First-principles data

compound & symmetry & method & result \\
\hline
monoclinic Y$_{3}$Au$_{7}$Ga$_{4}$ & C2/m & r²SCAN & resistivity–mean free path product along the worst axis 31.3 ×10⁻¹⁶ Ω m² \\
monoclinic Ca$_{2}$CrHfO$_{6}$ & P2$_{1}$/c & r2SCAN+U & mean atomic volume 12 Å3/atom \\